DFT results

PET-OMAD-S (machine-learned potential) gives InBP2 (P-4m2) a formation enthalpy of 0.0 eV atom⁻¹.

LDA predicts that GaAl2BN4 (Pmm2) has a formation enthalpy of -1.3 eV atom⁻¹.

PET-OMAD-S (machine-learned potential) gives orthorhombic Ti₃ZrSi₄ (Pmmm, #47) a formation enthalpy of -0.6 eV atom⁻¹.

GGA-PBEsol predicts that LiSc (P4/nmm) (P4/nmm order with 50% unlike pairs) has a formation enthalpy of 0.2 eV atom⁻¹.

GGA-PBE predicts that orthorhombic CoAgGaSb (Pmn2₁, #31) has a formation enthalpy of 0.1 eV atom⁻¹.

GGA-PBEsol gives Ta2O5 (I4/mmm) a formation enthalpy of -2.8 eV atom⁻¹. When Ta2O5 (phase not stated) is measured, the formation enthalpy is -3.1087 eV/atom.

GGA-PBE gives trigonal TaWN₂ (P3m1, #156) (remark: doubtful: it includes the strain energy of another functional's geometry) a formation enthalpy of -0.3 eV atom⁻¹.

GGA-PBEsol predicts that SrAlGa (P-6m2) has a formation enthalpy of -0.4 eV atom⁻¹.

GGA-PBE gives tetragonal SnZn₂PAs (P4mm, #99) a formation enthalpy of 0.0 eV atom⁻¹.

r²SCAN predicts that monoclinic SnWO₅ (Pm, #6) (remark: doubtful: it includes the strain energy of another functional's geometry) has a formation enthalpy of -2.0 eV atom⁻¹.

WC predicts that orthorhombic Sn₃GeSi₂N₈ (Imm2, #44) (remark: doubtful: it includes the strain energy of another functional's geometry) has a formation enthalpy of -0.4 eV atom⁻¹.

r2SCAN+rVV10 gives pyrochlore Lu2Ti2O7 (Fd-3m) a formation enthalpy of -3.7 eV atom⁻¹.

rev-vdW-DF2 predicts that BeCu2SiC2 (P-6m2) has a formation enthalpy of 0.6 eV atom⁻¹.

GGA-PBE predicts that half-Heusler ZrCoAs has a formation enthalpy of -0.9 eV atom⁻¹.

GGA-PBEsol predicts that monoclinic Ge₄SSe₂Te (Pm, #6) (remark: doubtful: it includes the strain energy of another functional's geometry) has a formation enthalpy of -0.2 eV atom⁻¹.

PBEsol+D3(BJ) gives Sr2CdGeO5 (Pmm2) (remark: doubtful: it includes the strain energy of another functional's geometry) a formation enthalpy of -2.0 eV atom⁻¹.

revPBE gives Na2Au (I4/mcm) a formation enthalpy of -0.3 eV atom⁻¹.

r2SCAN+D3(BJ) predicts that trigonal SrZn₂As₂ (P3̄m1, #164) has a formation enthalpy of -0.8 eV atom⁻¹.

PBE+D3 gives α-NaOH a formation enthalpy of -1.5 eV atom⁻¹. Measurements on it find a formation enthalpy of -425 kJ/mol (rhombic, 298 K).

SevenNet-0 (machine-learned potential) gives PdNiCu4Ga4 (P4mm) (remark: doubtful: it relaxed to a cell whose proportions differ from the given one's by over 8%) a formation enthalpy of -0.2 eV atom⁻¹.

GGA-PBE gives orthorhombic LuNiTl₄ (Cmcm, #63) a formation enthalpy of 0.0 eV atom⁻¹.

r²SCAN gives orthorhombic Pd₃Nb₂Se₈ (Pbam, #55) a formation enthalpy of -0.7 eV atom⁻¹.

GGA-PBE gives a free-standing 2D crystal of In₄AlGaSe₆ (remark: doubtful: it includes the strain energy of another functional's geometry) a formation enthalpy of -0.6 eV atom⁻¹.

GGA-PBEsol gives Mg10AlAs (Amm2) a formation enthalpy of 0.0 eV atom⁻¹.

PET-OMAD-S (machine-learned potential) gives orthorhombic Ag₅PdSn₂ (Pmm2, #25) a formation enthalpy of -0.1 eV atom⁻¹.

MACE-MPA-0 (machine-learned potential) gives rhombohedral Ir₄GeSi (R3̄m, #166) a formation enthalpy of -0.3 eV atom⁻¹.

SCAN predicts that monoclinic HgMg₅Te₆ (Cm, #8) (remark: doubtful: it includes the strain energy of another functional's geometry) has a formation enthalpy of -0.8 eV atom⁻¹.

GGA-PBE predicts that orthorhombic PdGe (Pmma, #51) has a formation enthalpy of -0.2 eV atom⁻¹.

GGA-PBE predicts that LuGaSb (Imma) has a formation enthalpy of -0.4 eV atom⁻¹.

GGA-PBE predicts that rhombohedral MgGa₂O₄ (R3m, #160) has a formation enthalpy of -2.1 eV atom⁻¹.

GGA-PBEsol predicts that monoclinic PbCdTe₂O₆ (Pm, #6) has a formation enthalpy of -1.1 eV atom⁻¹.

MACE-MPA-0 (machine-learned potential) gives tetragonal FeGa₂Te₄ (P4̄2m, #111) a formation enthalpy of -0.2 eV atom⁻¹.